| Formula | Space group | Method | Remark | Energy of formation [eV/atom] | lab value |
|---|---|---|---|---|---|
| antiperovskite SnCa3O | - | HSE06 hybrid DFT | - | -1.67 | - |
| tetragonal BaO2 | I4/mmm | MACE-MPA-0 (machine-learned potential) | - | -2.04 | formation enthalpy -640 kJ/mol |
| Y5C | R-3m | rVV10 | - | -0.14 | - |
| Zn2Ba2AsSbF2 | P4mm | PET-MAD-S 1.6 (machine-learned potential) | - | -2.09 | - |
| BiHf2 | I4/mmm | WC | doubtful: it includes the strain energy of another functional's geometry | -0.15 | - |
| ordered CuGaS1.5Se0.5 | Cm | rVV10 | - | -0.45 | - |
| InAlGe2 | P4/mmm | HSE06 hybrid DFT | doubtful: it relaxed to a cell whose proportions differ from the given one's by over 8% | 0.23 | - |
| hexagonal Na3P | - | BLYP | - | -0.50 | formation enthalpy -32 kcal/mol (Na3As type) |
| NbTi3N2 | Imm2 | mBEEF | doubtful: it includes the strain energy of another functional's geometry | -1.23 | - |
| AlRh3 | Pm-3m | MS0 | - | -0.53 | - |
| Co3CdO4 | R3m | r2SCAN meta-GGA | not the ground state | -1.06 | - |
| SnBa2O4 | Pbam | DFT (PBEsol) | - | -2.33 | - |
| ordered In0.75Ga0.25P0.75Sb0.25 | Cm | HSE06 hybrid DFT | - | -0.27 | - |
| ZrC | P6/mmm | DFT (PBEsol) | - | -0.19 | ZrC (Fm-3m): formation enthalpy -44.1 kcal/mol (298 K) |
| Al5PdY3 | P-62m | SCAN+rVV10 | - | -0.76 | - |
| TiIr | Cmmm | TPSS | - | -0.87 | - |